DFT results

We ran PET-MAD-S 1.6 (machine-learned potential) on GaNi₃ (space group I4/mmm) (ε_[110] = +1.5%, uniaxial) and found that its volume is 11.1 Å³ per atom. We ran CHGNet 0.3.0 (machine-learned potential) on ILaNiO₆ (space group P312) and found that its volume is 13.8 Å³ per atom. When FePd₆Sb (space group P4/mmm) (+3% biaxial strain parallel to (001)) is calculated with LDA, the volume is 14.8 Å³ per atom. We ran r²SCAN on ScIn2Te4 (space group Imma) and found that its volume is 33.8 Å³ per atom.